First-principles data

DFT (r2SCAN) gives a neutral vacant Zn site in PtY₂Zn (#123) (supercell size: 32 atoms) a density of electronic states g(E) within roughly 0.4 eV on either side of the Fermi level of 0.581 states/eV per atom. DFT (PBEsol) gives AuZnGa (P31m) a density of electronic states g(E) within roughly 0.4 eV on either side of the Fermi level of 0.278 states/eV per atom. rev-vdW-DF2 predicts that C₂HfN₃Zr₄ (#8) has a density of electronic states g(E) within roughly 0.4 eV on either side of the Fermi level of 0.255 states/eV per atom. r²SCAN+D3(BJ) gives a neutral vacant Li site (site 2 of 3) in Li₆S₈SiW (#111) (supercell size: 32 atoms) (remark: doubtful: the average over energy may be far from the value at the Fermi level itself, and can even change the other way) a density of electronic states g(E) within roughly 0.4 eV on either side of the Fermi level of 0.281 states/eV per atom. DFT (PBE) predicts that Si-site Bi in Ge₂PbSi (#115) (1 in every 8 substituted) has a density of electronic states g(E) within roughly 0.4 eV on either side of the Fermi level of 0.164 states/eV per atom. DFT (PBEsol) gives BaHfSbBi (R3m) a density of electronic states g(E) within roughly 0.4 eV on either side of the Fermi level of 0.289 states/eV per atom. WC gives N-site C (next to 4 Nb and 2 Ta) in ordered Ta₀.₅Nb₀.₅N (#25) (x_C = 25%) a density of electronic states g(E) within roughly 0.4 eV on either side of the Fermi level of 0.336 states/eV per atom. DFT (PBEsol) predicts that a neutral vacant Hf site (site 2 of 2) in Al₄C₆Hf₃ (#166) (supercell size: 52 atoms) has a density of electronic states g(E) within roughly 0.4 eV on either side of the Fermi level of 0.256 states/eV per atom. DFT (PBEsol) predicts that C-site B (site 3 of 4) in ordered Ge₀.₅Si₂Sn₀.₅C₂ (#160) (x_B = 25%) has a density of electronic states g(E) within roughly 0.4 eV on either side of the Fermi level of 0.133 states/eV per atom. r²SCAN+rVV10 gives MoNbS₃Se₅W₂ (#6) a density of electronic states g(E) within roughly 0.4 eV on either side of the Fermi level of 0.229 states/eV per atom. DFT (LDA) gives 4H-Ag (P63/mmc) (remark: doubtful) a density of electronic states g(E) within roughly 0.4 eV on either side of the Fermi level of 0.271 states/eV per atom. r²SCAN+SOC gives Si-site As (3-fold site) in RuSiW (#157) (1 in every 9 substituted) (remark: doubtful: the average over energy may be far from the value at the Fermi level itself, and can even change the other way) a density of electronic states g(E) within roughly 0.4 eV on either side of the Fermi level of 0.786 states/eV per atom. DFT (PBEsol) predicts that neutral Mn on the As site in As₂Mn₂Sr (#164) (supercell size: 30 atoms) (remark: not the ground state; doubtful) has a density of electronic states g(E) within roughly 0.4 eV on either side of the Fermi level of 0.826 states/eV per atom, a spin polarization near the Fermi level of -12.27 %, a total spin magnetic moment of the cell of 25.04 μB and a maximum local spin moment of 2.746 μB. PBE+U predicts that LiNiO₂ (#141) has a density of electronic states g(E) within roughly 0.4 eV on either side of the Fermi level of 0.204 states/eV per atom. DFT (r2SCAN) gives a neutral Rh-on-B antisite in LaRh3B2 (P6/mmm) (36-atom cell) a density of electronic states g(E) within roughly 0.4 eV on either side of the Fermi level of 0.397 states/eV per atom. rSCAN predicts that Si-site In in C₂SiTa (#186) (1 in every 8 substituted) has a density of electronic states g(E) within roughly 0.4 eV on either side of the Fermi level of 0.294 states/eV per atom. WC gives Sb substituting for Nb in NbVN2 (Pmm2) (25% Sb) (remark: doubtful: the average over energy may be far from the value at the Fermi level itself, and can even change the other way) a density of electronic states g(E) within roughly 0.4 eV on either side of the Fermi level of 0.230 states/eV per atom. DFT (r2SCAN) predicts that Ag₃O₄Sb (#218) has a density of electronic states g(E) within roughly 0.4 eV on either side of the Fermi level of 0.387 states/eV per atom. DFT (PBE) gives Ti-site Mn in CoNiSi₈Ti₂ (#65) (1 in every 4 substituted) a density of electronic states g(E) within roughly 0.4 eV on either side of the Fermi level of 0.377 states/eV per atom and a spin polarization near the Fermi level of 1.29 %. r²SCAN+D3(BJ)-ATM gives Se-site I (site 2 of 2) in ordered HfS₀.₅SeTe₀.₅ (#156) (x_I = 25%) a density of electronic states g(E) within roughly 0.4 eV on either side of the Fermi level of 0.244 states/eV per atom. DFT (PBEsol) predicts that ordered Ge₀.₈Sn₀.₂ (#44) has a density of electronic states g(E) within roughly 0.4 eV on either side of the Fermi level of 0.068 states/eV per atom and a Γ-point frequency of the computational cell's topmost phonon branch of 274.0 1/cm. DFT (r2SCAN) gives a two-dimensional crystal of S₂Te₆TiW₃ a density of electronic states g(E) within roughly 0.4 eV on either side of the Fermi level of 0.412 states/eV per atom. DFT (PBE) predicts that Si-site Ge in alpha-Si₂W (1 in every 18 substituted) has a density of electronic states g(E) within roughly 0.4 eV on either side of the Fermi level of 0.145 states/eV per atom. DFT (LDA) gives Sn-site Sb (next to 2 Ge and 2 Sn) in ordered Sn₀.₃Ge₀.₇ (#8) (x_Sb = 11.1%) a density of electronic states g(E) within roughly 0.4 eV on either side of the Fermi level of 0.115 states/eV per atom. DFT (PBEsol) gives a neutral vacant N site (next to 3 Hf, 2 Ti and 1 Zr) in ordered Hf₀.₄Zr₀.₂Ti₀.₄N (#12) (supercell size: 30 atoms) a density of electronic states g(E) within roughly 0.4 eV on either side of the Fermi level of 0.403 states/eV per atom. DFT (PBEsol) gives a neutral Ni vacancy in D019 ZrNi3 (P63/mmc) (24-atom cell) a density of electronic states g(E) within roughly 0.4 eV on either side of the Fermi level of 0.396 states/eV per atom. WC gives Mn substituting for Sn in NbSnS2 (P63/mmc) (1 in 8) a density of electronic states g(E) within roughly 0.4 eV on either side of the Fermi level of 0.350 states/eV per atom, a spin polarization near the Fermi level of 2.37 %, a total spin magnetic moment of the cell of 4.219 μB and a maximum local spin moment of 4.299 μB. DFT (PBE) gives a neutral vacant C site (site 1 of 2) in C₂N₃Nb₃W₂ (#156) (supercell size: 40 atoms) a density of electronic states g(E) within roughly 0.4 eV on either side of the Fermi level of 0.275 states/eV per atom. PBE+D3(BJ) predicts that HfPtTe4 (C2/m) has a density of electronic states g(E) within roughly 0.4 eV on either side of the Fermi level of 0.439 states/eV per atom, an intraband plasma frequency ω_p (isotropic average) of 2.704 eV and a (ρλ)_avg over directions of 31.77 10⁻¹⁶ Ω m². SCAN gives VCo2Sn (Fm-3m) (remark: doubtful) a density of electronic states g(E) within roughly 0.4 eV on either side of the Fermi level of 0.573 states/eV per atom and a spin polarization near the Fermi level of 95.16 %. DFT (r2SCAN) gives Mg-site In (next to 10 Mg and 2 Sb) in CuMg₆Sb (#38) (x_In = 8.33%) a density of electronic states g(E) within roughly 0.4 eV on either side of the Fermi level of 0.307 states/eV per atom. revPBE predicts that neutral La on the Au site in Au₂LaSi₂ (#139) (supercell size: 25 atoms) has a density of electronic states g(E) within roughly 0.4 eV on either side of the Fermi level of 0.314 states/eV per atom.